First-principles data

r2SCAN gives SnZnCuAgTe4 (I-4, tetragonal) (remark: without LO-TO splitting) a top optical phonon of 187 cm-1.
HSE06 gives Zn2Mg3Cu (Amm2, orthorhombic) a density of states within about 0.4 eV of the Fermi level of 0.277 states/eV per atom.
PBEsol gives TaScCa2O6 (R-3, rhombohedral) a calculated band gap of 3.73 eV.
r²SCAN+D3(BJ) gives Bi3InS6 (R3m) (+1.5% biaxial strain in the (0001) plane) a strain normal to the (0001) plane of -1.551 %.
r2SCAN predicts that Tl2Ag2S3Se (C2, monoclinic) (remark: without LO-TO splitting) has a top optical phonon of 268 cm-1.
PBEsol+SOC gives Ti2Ge2O7 (C2/m) a density of states within about 0.4 eV of the Fermi level of 0.419 states/eV per atom, a largest spin moment on one atom of 0.225 μB and a largest orbital moment on one atom, in size of 0.003 μB.
r2SCAN predicts that Zr2MoPt (Fm-3m) has a calculated band gap of 0.00 eV.
r2SCAN gives CoAlSi (P21/m) (at 6 GPa) a volume of 12.9 Å³/atom.
HSE06 gives BaAu2Bi2 (P21/m) an energy of formation of -0.57 eV/atom.
PET-OMat-S (machine-learned potential) predicts that Pd5Hg (Cmmm) (on the lattice of Pd5Zn) has a lowest optical phonon at the zone centre (negative if imaginary) of 112.2 cm⁻¹.
PET-MAD-S 1.6 (machine-learned potential) gives AlYF6 (Fm-3m, cubic) a volume of 15.8 Å³/atom.
OFR2 predicts that Al2GaInN3P (Pm, monoclinic) has a volume of 13.9 Å³/atom.
RPA@r²SCAN gives Zr4SeS3 (I4mm, tetragonal) an energy of mixing from ZrS and ZrSe in the P4/nmm structure of 25.27 meV/atom.
r2SCAN predicts that MoBaN2 (P4/nmm, tetragonal) has a volume of 16.4 Å³/atom.
PBEsol predicts that AlGa2Fe3 (P4/mmm, tetragonal) has a lowest optical phonon at the zone centre (negative if imaginary) of 140.5 cm⁻¹.
r²SCAN+D3(BJ)-ATM predicts that Sc6O (P-31m, trigonal) (-1.5% strain applied along the [0001] axis) has a calculated band gap of 0.00 eV.